First-principles data

* amorphous form of InGaZnO$_{4}$, Ga atom (bonded to 5 O; 3.74 Å from the defect) at interstitial H (charge -1; as a hydroxyl; nearest metals Zn at 2.4 Å, Ga at 2.5 Å, Ga at 2.5 Å, In at 2.7 Å and Zn at 3.2 Å): HSE06 on r2SCAN geometries (remark: such values missed their lab check; a learned potential made the glass; metals trap two of the electrons, and in HSE06 such forms are almost never as stable as charge +1; includes a lasting rearrangement of the glass; the sign means little, as η is near 1) quadrupole coupling C_Q of ⁷¹Ga -12.6 MHz